cyclo[CCHCHCHCH]* + * → cyclo[CCCHCHCH]* + H* on Ti5Si3(0001) (Si/Ti-terminated) / harmonic transition-state theory on rev-vdW-DF2 (remark: this method missed its lab check on barriers; the program warned about an electronic state) / log10 of the forward rate constant in s⁻¹ (200 °C): 10.9 / log10 of the forward rate constant in s⁻¹ (300 °C): 11.2 / log10 of the forward rate constant in s⁻¹ (400 °C): 11.5 / log10 of the backward rate constant in s⁻¹ (300 °C, per site at unit coverages): -3.2
MoP in P-6m2, Be migration by the interstitial mechanism / optB86b-vdW on r2SCAN geometries (remark: not checked against measurements) / migration barrier (along [001]): 1.89 eV / upper bound on the migration barrier (in all three dimensions): 3.40 eV / solution energy at the highest saddle (against bulk Be): 3.16 eV
monoclinic HfO2 in P21/c, Mg on Hf's site next to Ti on Hf's site, charge -1, spin 1/2, about C1 symmetry, nucleus: O with 3 Hf at 2.03 to 2.16 Å, 2.9 Å from the atom with the most spin / PBEsol on HSE06 geometries (remark: this charge is never the stable one) / isotropic ¹⁷O hyperfine coupling a: -2.63 MHz / axial ¹⁷O hyperfine coupling b (A∥ = a + 2b): -6.89 MHz / quadrupole coupling eQVzz/h of ¹⁷O: -0.88 MHz / net spin on the atom (in its Voronoi cell): 0.043 electrons
formation of neutral [Ca(C4H4O6)(H2O)5] from [Ca(C4H5O6)(H2O)7]⁺ in aqueous solution with release of H⁺ and 2 H2O, ligand, in any protonation state: L-tartrate / PBE0-D3(BJ)/SMD//B3LYP-D4 with no outer waters and a literature proton hydration energy (remark: the same calculation in ωB97M-V/SMD missed its lab check; the method's mean absolute error on like measurements is 4.1 log units) / pKa at 25 °C: 1.0
orthorhombic titanium disilicide in Cmcm, #63, B at a vacancy trap on the Ti sublattice, B surrounded by 3 Si and 3 Ti, with matrix Si pushed off the lattice sites / r²SCAN / vibrational energy ħω of B in the fixed host (lowest of three modes): 46 meV / vibrational energy ħω of B in the fixed host (middle of three modes): 54 meV / vibrational energy ħω of B in the fixed host (highest of three modes): 86 meV
Al(hfac)Cl2 adsorbed on Al/Cu-terminated η2-CuAl(001) (axes b < c < a), hfac: hexafluoroacetylacetonate / detailed balance with unit sticking on r2SCAN+rVV10//rev-vdW-DF2 (remark: the same calculation in rev-vdW-DF2 missed its lab check on binding energies) / log10 of the desorption rate constant in s⁻¹ (200 °C): -16.3 / log10 of the desorption rate constant in s⁻¹ (300 °C): -10.1 / log10 of the desorption rate constant in s⁻¹ (400 °C): -5.8
low quartz (silicon(IV) oxide), O_i-Hf_Si complex, charge +2, spin 1, about C1 symmetry, nucleus: Si with 4 O at 1.56 to 1.90 Å, 2.73 Å from the atom with the most spin / DD-PBE0 on HSE06 geometries / net spin on the atom (in its Voronoi cell): 0.021 electrons
gas-phase dissociative ionization e⁻ + GeMe3(dmp) → GeMe2(dmp)⁺ + CH3 + 2 e⁻, dmp: 3-dimethylaminopropyl / ωB97M-V//ωB97X-D3(BJ) (remark: not checked against measurements) / thermochemical threshold energy at 0 K: 7.44 eV
α-aluminum(III) oxide in R-3c, #167, La_Al-C_Al complex, charge 0, C1 symmetry, local vibrational mode: the highest of 3 / r²SCAN (remark: its lab check passed, but had no case like this) / isotope shift of the harmonic wavenumber (¹³C in place of ¹²C at the defect's C): -34.9 cm-1 / isotope shift of the harmonic wavenumber (¹⁸O in place of ¹⁶O at an O 1.33 Å from the defect's C): -13.4 cm-1
antipolar orthorhombic (Pbca) Hf0.5Zr0.5O2 with Zn on 3.12% of the cation sites and compensating vacancies on 1.56% of the O sites, clamped to the polar phase's (001) plane at +2% biaxial strain, in its own lowest orientation, one quasi-random Zr16Hf15ZnO63 cell / r2SCAN+rVV10 (remark: not checked against measurements) / energy relative to the polar Pca21 film: -21.7 meV per formula unit
orthorhombic dinickel silicide in Pnma, #62, Bi_Si, chemical potentials bounded by the elemental phases or spontaneous vacancy formation, competing compounds not considered / optB86b-vdW on r2SCAN geometries (remark: not checked against measurements) / solution energy (Ni-rich, Bi from bulk Bi): 1.92 eV / solution energy (Si-rich, Bi from bulk Bi): 3.53 eV
hydrogenated amorphous silicon carbide (SiC:H) with 42% H (modelled as Si40C44H60), reaction Si-CH3 + HBr → Si-Br + CH4 of one molecule with one Si-CH3 bond, at one 1.86 Å bond picked as typical, with the attacked Si bonded to 4 C, and the leaving C to 3 H and 1 Si at angles of 107°, 113° and 114° to the bond, in the product / r2SCAN+rVV10 (remark: the glass is a bond-switching model) / Bader charge of the attacked Si: 2.67 e / Bader charge of the molecule's Br: -0.68 e
hafnium adatom on gold (111) / r2SCAN+rVV10 (remark: the adatom is metastable, as it's lower once it enters or rearranges the surface) / distance to the nearest Au atom (at its lowest site): 2.52 Å / height above the clean surface's outermost atom (at its lowest site): 1.64 Å / Bader charge (at its lowest site): 1.60 e / magnitude of its Hirshfeld spin moment (at its lowest site): 0.00 μB
substoichiometric polar Pca2_1 HfO2 with uncompensated oxygen vacancies occupying 3.12% of the O sublattice, (111) film strained 0% biaxially, Hf32O62 model cell, O migrating across the cation planes during uniform switching via Pbcm / r2SCAN+rVV10 (remark: not checked against measurements) / switching barrier: 153.4 meV per formula unit / energy of the reversed state relative to the start, with the dopants left in place: 0.0 meV per formula unit / spontaneous polarization (half the charge switched along c): 66.9 μC/cm² / spontaneous polarization (normal to the film): 39.1 μC/cm²
reaction Ir(EtCp)(chd)* → Ir(chd)* + (EtCp)* on Ir(211) precovered with 7.7 O per nm², 1.82 nm² cell, chd: 1,3-cyclohexadiene / r2SCAN+rVV10//rev-vdW-DF2 (remark: the same calculation in rev-vdW-DF2 missed its lab check on clean surfaces' barriers; an adsorbate's ring lies on the surface, and has nearly left its metal; the barrier may be too high, as the path starts above the reactants' lowest state) / activation barrier from the adsorbed reactant: 0.80 eV
amorphous In-Ga-Zn oxide (In:Ga:Zn = 1:3:6), Zn atom (neighbours O at 1.85, 1.90 and 1.94 Å; nearest metal Ga at 2.98 Å; 2.41 Å from the defect) at an O vacancy (charge +2; the missing O was bonded to 2 Ga and 1 Zn; nearest metals Ga at 1.6 Å, Ga at 2.0 Å, Zn at 2.4 Å, Ga at 3.3 Å and Zn at 3.3 Å) / r²SCAN (remark: not checked against measurements; a learned potential made the glass; includes a lasting rearrangement of the glass; without the cell's charged background, about 0.2 eV higher per unit of positive charge; with the core hole its sign may differ) / initial-state Zn 1s binding-energy shift (relative to its element's mean in the defect-free film): 1.20 eV / initial-state Zn 1s binding-energy shift (relative to the same atom without the defect): 1.34 eV
diamond cubic Si in Fd-3m, Au on Si's site next to Se on Si's site, charge +2, spin 1/2, about Cs symmetry, nucleus: Si with 4 Si at 2.35 to 2.36 Å, 3.74 Å from the atom with the most spin / HSE06 (remark: the isotropic part lacks core polarization) / isotropic ²⁹Si hyperfine coupling a: -9.94 MHz / axial ²⁹Si hyperfine coupling b (A∥ = a + 2b): -3.36 MHz
Ge(OH)3-GeH3 germanium cluster model with its Ge-Ge bond oxidized by H2O2 and HF in aqueous solution, microsolvated by 3 additional waters, 1 M etchant with its components preassociated, oxidation via a stepwise route / ωB97M-V/C-PCM//B3LYP-D4 (remark: this method missed its lab check; B3LYP-D4 and ωB97M-V disagree, so the saddle may be misplaced; ωB97M-V's barriers for Ge and SiGe are far above those from measured etch rates) / Gibbs energy barrier at 25 °C (largest rise from the reactants or any minimum reached first): 114.1 kJ/mol / log10 of the Eyring rate per bond in s⁻¹ (25 °C, 1 mol/L of preassociated etchant): -7.2
Cl on O's site in amorphous In-Ga oxide (In:Ga = 2:1), mean over sites / HSE06 (remark: a learned potential made the glass; not checked against measurements; only 4 of 8 sites gave a value; the sites that gave a value needn't be typical; some of the neutral vacancies are shallow in r2SCAN, and may ionise in a larger cell) / Fermi level, counted upwards from the conduction band minimum, at which the ion takes two electrons and parts into a neutral O vacancy and a distant ion (charge +1): 0.76 eV
B diffusion in bulk fcc Cu / PBEsol (remark: the same calculation in r2SCAN missed its lab check) / energy of the substitutional B above the most stable state of B there: 0.09 eV / energy of the interstitial B above the most stable state of B there: 0.00 eV
lateral Si diffusion within the coincidence-lattice interface of Ir(111) on Ti-terminated TiN(111), commensurate 16:13 interface supercell, rotated 13.9°, TiN strained 0.8%/0.8% / RPBE (remark: the same calculation in r2SCAN missed its lab check; an idealized interface; metastable, as the host can rebuild around the defect) / migration barrier of the pair of substitutional Si and a vacancy on Ir sites (along [-101]): 1.84 eV / migration barrier of the pair of substitutional Si and a vacancy on Ir sites (along [1-21]): 1.84 eV
orthorhombic rhodium monosilicide in Pnma, #62, Na_i / RPBE on r2SCAN geometries (remark: not checked against measurements; it pushes an atom of Si off its site) / solution energy (against bulk Na): 4.39 eV
Mo diffusion along the coincident-site Rh(111)/SiO2(0001) heterointerface (O-terminated α-quartz SiO2), commensurate 13:4 interface supercell, rotated 13.9°, SiO2 strained -1.5%/-1.5% / r²SCAN (remark: this method missed its lab check; an idealized interface; metastable, as the host can rebuild around the defect; not relaxed in its magnetic state) / migration barrier of the Mo interstitial or interstitialcy (along [-101]): 1.87 eV / migration barrier of the Mo interstitial or interstitialcy (along [1-21]): 1.87 eV
amorphous Al2O3 on amorphous InGaZnO4, Al atom (bonded to 5 O at 1.83 to 1.93 Å and 1 F at 2.08 Å; bonded to the added F; 1.2 Å into the amorphous Al2O3 from the interface) at W on Ga's site with added F (charge +2; at the interface) in a stack / PBEsol ΔSCF on HSE06 geometries (remark: atoms' shifts narrowly missed their lab check; one small model of the interface; includes a wider rearrangement of the stack; atoms move off their sites; the frozen core made Al's shifts 12% off in test molecules) / core-level Al 2p binding-energy shift (relative to the same atom without the defect): 0.73 eV / initial-state part of the Al 2p shift (relative to the same atom without the defect): 0.65 eV / final-state (screening) part of the Al 2p shift (relative to the same atom without the defect): 0.08 eV
amorphous SiOₓ with x = 1.5 (modelled as Si44O66), reaction Si-O + H2 → Si-H + H-O of one molecule with one Si-O bond, at one 1.6 Å bond picked as typical, with the attacked Si bonded to 4 O, and the leaving O to 2 Si at an angle of 156° to the bond, before the molecule comes / r2SCAN+rVV10 (remark: the glass is a bond-switching model) / Bader charge of the attacked Si: 3.27 e / Bader charge of the leaving O: -1.64 e
(110) facet of ZnF2, reaction Zn* + PEt3(g) → Zn(PEt3)* at a top Zn atom (originally bonded to 5 F), 1.65 nm^2 surface supercell / HSE06-D3(BJ)//r2SCAN+rVV10 (remark: not checked against measurements) / reaction energy of the ligand's uptake: -2.09 eV
non-crystalline Si2N2O with functional groups at areal densities of 1.7 nm⁻² (NH2), 3.4 nm⁻² (OH) and 3.4 nm⁻² (NH), etch step (*N)(*O)2Si(OH) + H2O(g) + H2O(g) → (*N)(*O)Si(OH)2 + *OH + H2O(g) (H2O breaking the Si-O back bond, with a second H2O as the proton's relay), four-coordinate Si site, Si-O = 1.62/1.63/1.63 Å and Si-N = 1.71 Å in the initial state, 1.63 Å bond dissociates, 1.18 nm² periodic cell / r2SCAN+rVV10 (remark: its edge-sharing tetrahedra may be unusually reactive; one patch of a glass that a learned potential made; one site of one small amorphous model; the surface is metastable, as it has a lower form) / highest occupied level of the slab (after the step, with any gaseous product gone, relative to vacuum): -5.46 eV / lowest unoccupied level of the slab (after the step, with any gaseous product gone, relative to vacuum): -1.09 eV / change in the cell's outward dipole (after the step, with any gaseous product gone, from the surface before the step): 0.19 e Å
bond-breaking step that turns adsorbed CCHN into adsorbed CHC plus nitrogen adatom on Co/Si-terminated CoSi2(110) / optB88-vdW//rev-vdW-DF2 (remark: the same calculation in rev-vdW-DF2 missed its lab check) / activation barrier from the adsorbed reactant: 1.05 eV
gas-phase dissociative electron attachment e⁻ + S(NHMe)(NEtMe) → S(NEtMe) + NHMe⁻ / PBE0-D3(BJ)//ωB97X-D3(BJ) (remark: not checked against measurements) / thermochemical threshold energy at 0 K: 1.89 eV
amorphous In-Ga-Zn oxide (In:Ga:Zn = 2:3:1), Ga atom (bonded to 4 O; 3.95 Å from the defect) at an O vacancy holding one H (charge -1; as H on metal; the missing O was bonded to 1 In, 1 Ga and 1 Zn; nearest metals In at 1.8 Å, Zn at 2.1 Å, Ga at 2.3 Å, In at 3.2 Å and In at 3.3 Å) / r²SCAN (remark: such values missed their lab check; a learned potential made the glass; it may ionize in a larger cell; metals trap two of the electrons, and in HSE06 such forms are almost never as stable as charge +1; includes a lasting rearrangement of the glass) / quadrupole coupling C_Q of ⁷¹Ga: 19.9 MHz / field-gradient asymmetry η: 0.46
reaction Rh(CH2CHCHCH2)(Cp)* → Rh(CH2CHCCH2)(Cp)* + H* on Rh(211) precovered with 7.3 CO per nm², cell cross-section 1.78 nm^2 / RPBE//rev-vdW-DF2 (remark: it binds differently on the clean surface) / energy of the transition state less that on the clean surface, both relative to the gas: 0.86 eV
Ti2N in P42/mnm, S trapped at a vacancy of Ti, S next to 5 Ti and 4 N / r²SCAN (remark: not checked against measurements; the lowest interstitial has a host atom off its site, which may take a high barrier to reach; in the undisturbed crystal it would dissolve less, bind to vacancies more strongly and perhaps move faster) / binding energy of interstitial S to the vacancy (positive if they attract, without zero-point energy): 1.37 eV / binding energy of interstitial S to the vacancy (positive if they attract, with zero-point energy): 1.39 eV